| Crystal | Symmetry | Case | Theory | Remark | Result |
|---|---|---|---|---|---|
| ordered Mg0.5Cd0.25Hg0.25S0.5Se0.5 | Pmm2, No. 25 | biaxially strained by +3% in the (010) plane, cell otherwise fixed | GGA-PBEsol | without LO-TO splitting | highest phonon wavenumber at q = 0 (without LO–TO splitting) 290 cm⁻¹ |
| β-SeO2 | Pmc21, No. 26 | biaxially strained by +1.6% in the (001) plane, cell otherwise fixed | PET-OMat-S+D3(BJ) (machine-learned potential) | without LO-TO splitting | highest phonon wavenumber at q = 0 (without LO–TO splitting) 890 cm⁻¹ |
| ordered GdCuGe0.5Sn0.5 | P-6m2, No. 187 | - | GGA-PBEsol | - | theoretical density 8.639 g/cc; mean NN distance 2.694 Å; unit-cell edge length a 4.333 Å; unit-cell parameter c 7.481 Å; mean Gd-site bond distance (CN = 12) 3.124 Å |
| ordered W0.5Mo2.5Nb | I4/mmm, No. 139 | - | HSE06 | - | electronic DOS in a window of about ±0.2 eV centered on the Fermi energy 0.373 states/eV per atom |
| Al6P3AsSb2 | P3m1, No. 156 | - | GGA-PBEsol | - | compression modulus 69 GPa |
| Cs2SnCl5Br | I4mm, No. 107 | - | r²SCAN | without LO-TO splitting | highest phonon wavenumber at q = 0 (without LO–TO splitting) 296 cm⁻¹ |
| LuAlCl6 | C2, No. 5 | - | HSE06+D3 | - | wavenumber of the lowest-lying optical phonon at the Brillouin zone centre (negative if imaginary) 56.99 cm⁻¹ |
| V6PdSi | Pm-3, No. 200 | - | TPSS | - | electronic DOS in a window of about ±0.2 eV centered on the Fermi energy 1.701 states/eV per atom |
| ordered Mg0.5Zn0.5Hf2In3 | C2/m, No. 12 | - | SevenNet-0 (machine-learned potential) | - | formation enthalpy -0.13 eV per atom |
| Hg2Zn4TeSSe4 | C2, No. 5 | sheared by +1.2% between the [100] and [010] axes | PET-MAD-S 1.6 (machine-learned potential) | without LO-TO splitting | highest phonon wavenumber at q = 0 (without LO–TO splitting) 284 cm⁻¹ |
| Ti4N4At3Br | Fmm2 | - | r2SCAN+SOC | doubtful: it includes the strain energy of another functional's geometry | formation enthalpy -1.31 eV per atom |
| V6Mo3MnCr2 | Cmmm | +1.2% uniaxial strain along [010] | PET-OMat-S (machine-learned potential) | - | wavenumber of the lowest-lying optical phonon at the Brillouin zone centre (negative if imaginary) 141.5 cm⁻¹ |